Simulation summary

Calculations on an O atom (neighbours Ga at 1.87 Å (which has 5 O), Zn at 1.91 Å (4 O), In at 2.07 Å (6 O); 2.4 Å from the defect) at an O vacancy holding one H (charge +1; as H on metal; the missing O was bonded to 1 In and 2 Ga; nearest metals Ga at 1.9 Å, Ga at 2.2 Å, In at 2.8 Å, In at 3.4 Å and In at 3.5 Å) in amorphous multicomponent oxide with In, Ga and Zn cations in a mole ratio of 3:1:1 with r2SCAN meta-GGA (remark: not checked against measurements; a learned potential made the glass; without the cell's charged background, about 0.2 eV higher per unit of positive charge; with the core hole its sign may differ) yield an O 1s binding energy shift in the initial-state approximation, relative to the O mean in the pristine film of -0.50 eV and an initial-state O 1s core-level shift (CLS) from the same atom's binding energy in the pristine structure of 0.48 eV.

With r2SCAN meta-GGA, we obtain for an O atom (bonded to 1 Ga and 3 Zn; 3.14 Å from the defect) at an O vacancy holding two H (charge +2; as one H on metal and a hydroxyl; the missing O was bonded to 1 Ga and 3 Zn; nearest metals Zn at 1.7 Å, Zn at 2.0 Å, Zn at 2.9 Å, Ga at 3.0 Å and Zn at 3.1 Å) in gallium zinc oxide (amorphous, 1 Ga per 2 Zn) (remark: not checked against measurements; a learned potential made the glass; includes a lasting rearrangement of the glass; without the cell's charged background, about 0.2 eV higher per unit of positive charge; with the core hole its sign may differ) an O 1s binding energy shift in the initial-state approximation, relative to the O mean in the pristine film of 0.11 eV and an initial-state O 1s core-level shift (CLS) from the same atom's binding energy in the pristine structure of 0.07 eV.

Calculations on an O atom (bonded to 3 In and 1 Zn; 2.75 Å from the defect) at an O vacancy holding one H (charge +1; as H on metal; the missing O was bonded to 1 In and 3 Zn; nearest metals Zn at 1.8 Å, Zn at 2.0 Å, In at 2.4 Å, Zn at 2.5 Å and Zn at 3.0 Å) in indium zinc oxide (amorphous, 1 In per 3 Zn) with r2SCAN meta-GGA (remark: not checked against measurements; a learned potential made the glass; without the cell's charged background, about 0.2 eV higher per unit of positive charge; with the core hole its sign may differ) yield an O 1s binding energy shift in the initial-state approximation, relative to the O mean in the pristine film of 0.18 eV and an initial-state O 1s core-level shift (CLS) from the same atom's binding energy in the pristine structure of 0.29 eV.

Calculations on an O atom (bonded to 3 Ga; 2.91 Å from the defect) at an O vacancy holding one H (charge +1; as H on metal; the missing O was bonded to 2 Ga and 1 Zn; nearest metals Zn at 1.6 Å, Ga at 1.7 Å, Ga at 3.1 Å, Ga at 3.1 Å and Ga at 3.3 Å) in amorphous multicomponent oxide with In, Ga and Zn cations in a mole ratio of 1:4:1 with r2SCAN meta-GGA (remark: not checked against measurements; a learned potential made the glass; without the cell's charged background, about 0.2 eV higher per unit of positive charge; with the core hole its sign may differ) yield an O 1s binding energy shift in the initial-state approximation, relative to the O mean in the pristine film of -0.31 eV and an initial-state O 1s core-level shift (CLS) from the same atom's binding energy in the pristine structure of -0.43 eV.

With r2SCAN meta-GGA, we obtain for an O atom (bonded to 3 In and 1 Zn; 2.55 Å from the defect) at an O vacancy (charge 0; the missing O was bonded to 1 In and 2 Zn; nearest metals Zn at 1.7 Å, In at 1.8 Å, Zn at 2.3 Å, Zn at 3.4 Å and Zn at 3.5 Å) in amorphous In-Zn oxide (In:Zn = 1:1) (remark: not checked against measurements; a learned potential made the glass; the structure isn't a minimum in HSE06; with the core hole its sign may differ) an O 1s binding energy shift in the initial-state approximation, relative to the O mean in the pristine film of 0.02 eV and an initial-state O 1s core-level shift (CLS) from the same atom's binding energy in the pristine structure of 0.38 eV.

Calculations on an O atom (bonded to 4 In; 2.76 Å from the defect) at an O vacancy with one H 6.8 Å away (charge +1; as H on metal; the missing O was bonded to 2 In, 1 Ga and 1 Zn; the metals nearest to the vacant site are Zn at 1.9 Å, In at 1.9 Å, Ga at 2.3 Å, In at 2.5 Å and In at 3.4 Å) in amorphous In-Ga-Zn oxide (In:Ga:Zn = 3:2:1) with r2SCAN meta-GGA (remark: not checked against measurements; a learned potential made the glass; includes a lasting rearrangement of the glass; without the cell's charged background, about 0.2 eV higher per unit of positive charge; with the core hole its sign may differ) yield an O 1s binding energy shift in the initial-state approximation, relative to the O mean in the pristine film of -0.27 eV and an initial-state O 1s core-level shift (CLS) from the same atom's binding energy in the pristine structure of 0.22 eV.

Calculations on an O atom (bonded to 3 In and 1 Zn; 2.76 Å from the defect) at an O vacancy (charge +2; the missing O was bonded to 2 In and 2 Zn; nearest metals Zn at 2.1 Å, In at 2.4 Å, Zn at 2.5 Å, In at 2.7 Å and In at 3.2 Å) in indium zinc oxide (amorphous, 2 In per 1 Zn) with r2SCAN meta-GGA (remark: not checked against measurements; a learned potential made the glass; without the cell's charged background, about 0.2 eV higher per unit of positive charge; with the core hole its sign may differ) yield an O 1s binding energy shift in the initial-state approximation, relative to the O mean in the pristine film of 0.41 eV and an initial-state O 1s core-level shift (CLS) from the same atom's binding energy in the pristine structure of 0.26 eV.

Calculations on an O atom (bonded to 3 Ga; 3.41 Å from the defect) at interstitial H (charge -1; as a hydroxyl; nearest metals Ga at 2.5 Å, Ga at 2.6 Å, Ga at 3.1 Å, Ga at 3.1 Å and Ga at 3.2 Å) in amorphous form of Ga2O3 with r2SCAN meta-GGA (remark: not checked against measurements; a learned potential made the glass; metals trap two of the electrons; includes a lasting rearrangement of the glass; without the cell's charged background, about 0.2 eV higher per unit of positive charge; with the core hole its sign may differ) yield an O 1s binding energy shift in the initial-state approximation, relative to the O mean in the pristine film of 0.09 eV and an initial-state O 1s core-level shift (CLS) from the same atom's binding energy in the pristine structure of -0.28 eV.

With r2SCAN meta-GGA, we obtain for an O atom (bonded to 1 In and 2 Ga; to 2 In and 2 Ga without the defect; 3.47 Å from the defect) at interstitial H (charge -1; as a hydroxyl; nearest metals In at 2.4 Å, In at 2.5 Å, In at 2.5 Å, In at 2.9 Å and Ga at 3.2 Å) in indium gallium oxide (amorphous, 2 In per 1 Ga) (remark: not checked against measurements; a learned potential made the glass; it may ionize in a larger cell; metals trap two of the electrons, and in HSE06 such forms are almost never as stable as charge +1; includes a lasting rearrangement of the glass; without the cell's charged background, about 0.2 eV higher per unit of positive charge; with the core hole its sign may differ) an O 1s binding energy shift in the initial-state approximation, relative to the O mean in the pristine film of 0.08 eV and an initial-state O 1s core-level shift (CLS) from the same atom's binding energy in the pristine structure of 0.10 eV.

Calculations on an O atom (bonded to 2 Ga and 1 Zn; 2.93 Å from the defect) at an O vacancy (charge 0; the missing O was bonded to 2 Ga and 1 Zn; nearest metals Ga at 1.2 Å, Ga at 1.7 Å, Zn at 2.7 Å, Ga at 3.1 Å and Zn at 3.3 Å) in amorphous Ga-Zn oxide (Ga:Zn = 1:1) with r2SCAN meta-GGA (remark: not checked against measurements; a learned potential made the glass; with the core hole its sign may differ) yield an O 1s binding energy shift in the initial-state approximation, relative to the O mean in the pristine film of -0.61 eV and an initial-state O 1s core-level shift (CLS) from the same atom's binding energy in the pristine structure of 0.02 eV.

Calculations on an O atom (bonded to 2 Ga and 1 Zn; 2.81 Å from the defect) at an O vacancy with one H 3.9 Å away (charge -1; as H on metal; the missing O was bonded to 2 Ga and 1 Zn; the metals nearest to the vacant site are Zn at 1.2 Å, Ga at 1.8 Å, Ga at 2.2 Å, Zn at 3.1 Å and Zn at 3.6 Å) in amorphous multicomponent oxide with In, Ga and Zn cations in a mole ratio of 1:3:2 with r2SCAN meta-GGA (remark: not checked against measurements; a learned potential made the glass; metals trap two of the electrons, and in HSE06 such forms are almost never as stable as charge +1; includes a lasting rearrangement of the glass; without the cell's charged background, about 0.2 eV higher per unit of positive charge; with the core hole its sign may differ) yield an O 1s binding energy shift in the initial-state approximation, relative to the O mean in the pristine film of -0.35 eV and an initial-state O 1s core-level shift (CLS) from the same atom's binding energy in the pristine structure of 0.20 eV.

With r2SCAN meta-GGA, we obtain for an O atom (bonded to 2 In and 1 Ga; 2.99 Å from the defect) at interstitial H (charge -1; as a hydroxyl; nearest metals In at 2.4 Å, In at 2.5 Å, In at 2.7 Å, In at 2.9 Å and Ga at 3.2 Å) in amorphous multicomponent oxide with In, Ga and Zn cations in a mole ratio of 10:1:1 (remark: not checked against measurements; a learned potential made the glass; it may ionize in a larger cell; metals trap two of the electrons, and in HSE06 such forms are almost never as stable as charge +1; includes a lasting rearrangement of the glass; without the cell's charged background, about 0.2 eV higher per unit of positive charge; with the core hole its sign may differ) an O 1s binding energy shift in the initial-state approximation, relative to the O mean in the pristine film of -0.29 eV and an initial-state O 1s core-level shift (CLS) from the same atom's binding energy in the pristine structure of -0.15 eV.

With r2SCAN meta-GGA, we obtain for an O atom (bonded to 1 In and 2 Ga; 3.34 Å from the defect) at interstitial H (charge -1; as H on metal; nearest metals Ga at 1.6 Å, Ga at 2.9 Å, In at 2.9 Å, In at 3.0 Å and Ga at 3.2 Å) in amorphous In-Ga oxide (In:Ga = 3:1) (remark: not checked against measurements; a learned potential made the glass; usually not the lowest form at this charge; without the cell's charged background, about 0.2 eV higher per unit of positive charge; with the core hole its sign may differ) an O 1s binding energy shift in the initial-state approximation, relative to the O mean in the pristine film of 0.43 eV and an initial-state O 1s core-level shift (CLS) from the same atom's binding energy in the pristine structure of 0.00 eV.

Calculations on an O atom (bonded to 4 In; 3.92 Å from the defect) at an O vacancy holding one H (charge -1; as H on metal; the missing O was bonded to 4 In; nearest metals In at 1.9 Å, In at 2.2 Å, In at 2.4 Å, In at 2.4 Å and In at 3.4 Å) in amorphous In2O3 with r2SCAN meta-GGA (remark: not checked against measurements; a learned potential made the glass; it may ionize in a larger cell; metals trap two of the electrons, and in HSE06 such forms are almost never as stable as charge +1; includes a lasting rearrangement of the glass; without the cell's charged background, about 0.2 eV higher per unit of positive charge; with the core hole its sign may differ) yield an O 1s binding energy shift in the initial-state approximation, relative to the O mean in the pristine film of -0.14 eV and an initial-state O 1s core-level shift (CLS) from the same atom's binding energy in the pristine structure of 0.02 eV.

Calculations on an O atom (bonded to 3 Ga; 2.25 Å from the defect) at interstitial H (charge -1; as a hydroxyl; nearest metals Ga at 2.4 Å, Zn at 2.5 Å, Zn at 2.7 Å, Ga at 3.2 Å and Ga at 3.2 Å) in gallium zinc oxide (amorphous, 2 Ga per 1 Zn) with r2SCAN meta-GGA (remark: not checked against measurements; a learned potential made the glass; metals trap two of the electrons; without the cell's charged background, about 0.2 eV higher per unit of positive charge; with the core hole its sign may differ) yield an O 1s binding energy shift in the initial-state approximation, relative to the O mean in the pristine film of 0.29 eV and an initial-state O 1s core-level shift (CLS) from the same atom's binding energy in the pristine structure of 0.06 eV.

With r2SCAN meta-GGA, we obtain for an O atom (bonded to 4 Zn; 3.43 Å from the defect) at an O vacancy (charge 0; the missing O was bonded to 4 Zn; nearest metals Zn at 1.7 Å, Zn at 1.8 Å, Zn at 1.9 Å, Zn at 2.1 Å and Zn at 3.2 Å) in amorphous In-Zn oxide (In:Zn = 1:5) (remark: not checked against measurements; a learned potential made the glass; it may ionize in a larger cell; with the core hole its sign may differ) an O 1s binding energy shift in the initial-state approximation, relative to the O mean in the pristine film of -0.17 eV and an initial-state O 1s core-level shift (CLS) from the same atom's binding energy in the pristine structure of -0.01 eV.

Calculations on an O atom (bonded to 1 In, 1 Ga and 1 Zn; 2.53 Å from the defect) at an O vacancy holding one H (charge -1; as H on metal; the missing O was bonded to 1 In and 2 Ga; nearest metals Ga at 1.7 Å, Ga at 1.8 Å, In at 2.4 Å, Zn at 2.8 Å and Zn at 3.2 Å) in amorphous InGaZnO4 with r2SCAN meta-GGA (remark: not checked against measurements; a learned potential made the glass; metals trap two of the electrons, and in HSE06 such forms are almost never as stable as charge +1; without the cell's charged background, about 0.2 eV higher per unit of positive charge; with the core hole its sign may differ) yield an O 1s binding energy shift in the initial-state approximation, relative to the O mean in the pristine film of -0.65 eV and an initial-state O 1s core-level shift (CLS) from the same atom's binding energy in the pristine structure of 0.08 eV.

Calculations on an O atom (bonded to 2 In and 2 Zn; 3.39 Å from the defect) at an O vacancy (charge 0; the missing O was bonded to 2 In and 2 Zn; nearest metals Zn at 1.7 Å, In at 2.1 Å, In at 2.1 Å, Zn at 2.7 Å and Zn at 3.3 Å) in amorphous In-Zn oxide (In:Zn = 1:2) with r2SCAN meta-GGA (remark: not checked against measurements; a learned potential made the glass; it may ionize in a larger cell; with the core hole its sign may differ) yield an O 1s binding energy shift in the initial-state approximation, relative to the O mean in the pristine film of 0.15 eV and an initial-state O 1s core-level shift (CLS) from the same atom's binding energy in the pristine structure of 0.00 eV.

Calculations on an O atom (bonded to 2 In and 1 Ga; 2.45 Å from the defect) at an O vacancy holding two H (charge 0; as two H on metals; the missing O was bonded to 2 In, 1 Ga and 1 Zn; nearest metals Zn at 2.1 Å, Ga at 2.1 Å, In at 2.2 Å, In at 2.3 Å and In at 3.4 Å) in amorphous multicomponent oxide with In, Ga and Zn cations in a mole ratio of 5:1:3 with r2SCAN meta-GGA (remark: not checked against measurements; a learned potential made the glass; with the core hole its sign may differ) yield an O 1s binding energy shift in the initial-state approximation, relative to the O mean in the pristine film of -0.26 eV and an initial-state O 1s core-level shift (CLS) from the same atom's binding energy in the pristine structure of -0.10 eV.

With r2SCAN meta-GGA, we obtain for an O atom (neighbours Ga at 1.88 Å (which has 4 O), Zn at 1.95 Å (4 O), Zn at 1.99 Å (4 O), Zn at 2.01 Å (5 O)) in gallium zinc oxide (amorphous, 1 Ga per 5 Zn) (defect-free, quenched sample 3) (remark: not checked against measurements; a learned potential made the glass) an O 1s binding energy shift in the initial-state approximation, relative to the O mean in the pristine film of 0.06 eV.

With r2SCAN meta-GGA, we obtain for an O atom (bonded to 3 Ga; 2.71 Å from the defect) at an O vacancy holding two H (charge 0; as two H on metals; the missing O was bonded to 3 Ga; nearest metals Ga at 1.7 Å, Ga at 1.9 Å, Ga at 2.0 Å, Ga at 3.2 Å and Zn at 3.2 Å) in gallium zinc oxide (amorphous, 5 Ga per 1 Zn) (remark: not checked against measurements; a learned potential made the glass; includes a lasting rearrangement of the glass; with the core hole its sign may differ) an O 1s binding energy shift in the initial-state approximation, relative to the O mean in the pristine film of 0.62 eV and an initial-state O 1s core-level shift (CLS) from the same atom's binding energy in the pristine structure of -0.12 eV.

Calculations on an O atom (bonded to 1 Ga and 3 Zn; 2.74 Å from the defect) at an O vacancy (charge 0; the missing O was bonded to 1 In, 1 Ga and 1 Zn; nearest metals Ga at 1.7 Å, Zn at 1.8 Å, Zn at 2.6 Å, In at 2.9 Å and Ga at 3.7 Å) in amorphous multicomponent oxide with In, Ga and Zn cations in a mole ratio of 2:1:2 with r2SCAN meta-GGA (remark: not checked against measurements; a learned potential made the glass; with the core hole its sign may differ) yield an O 1s binding energy shift in the initial-state approximation, relative to the O mean in the pristine film of 0.23 eV and an initial-state O 1s core-level shift (CLS) from the same atom's binding energy in the pristine structure of -0.26 eV.

With r2SCAN meta-GGA, we obtain for an O atom (neighbours Zn at 1.92 Å (which has 4 O), Zn at 1.93 Å (4 O), In at 2.08 Å (5 O); 2.77 Å from the defect) at an O vacancy holding one H (charge -1; as H on metal; the missing O was bonded to 3 In and 1 Zn; nearest metals In at 2.0 Å, In at 2.1 Å, Zn at 2.4 Å, Zn at 3.2 Å and Zn at 3.2 Å) in amorphous In-Ga-Zn oxide (In:Ga:Zn = 2:1:3) (remark: not checked against measurements; a learned potential made the glass; it may ionize in a larger cell; metals trap two of the electrons, and in HSE06 such forms are almost never as stable as charge +1; includes a lasting rearrangement of the glass; without the cell's charged background, about 0.2 eV higher per unit of positive charge; with the core hole its sign may differ) an O 1s binding energy shift in the initial-state approximation, relative to the O mean in the pristine film of -0.97 eV and an initial-state O 1s core-level shift (CLS) from the same atom's binding energy in the pristine structure of -0.73 eV.

With r2SCAN meta-GGA, we obtain for an O atom (bonded to 1 Ga and 2 Zn; 1.81 Å from the defect) at interstitial H (charge +1; as a hydroxyl; nearest metals Zn at 2.4 Å, Ga at 2.5 Å, In at 2.7 Å, Zn at 2.8 Å and Zn at 2.9 Å) in amorphous multicomponent oxide with In, Ga and Zn cations in a mole ratio of 1:2:1 (remark: not checked against measurements; a learned potential made the glass; without the cell's charged background, about 0.2 eV higher per unit of positive charge; with the core hole its sign may differ) an O 1s binding energy shift in the initial-state approximation, relative to the O mean in the pristine film of 0.10 eV and an initial-state O 1s core-level shift (CLS) from the same atom's binding energy in the pristine structure of 0.30 eV.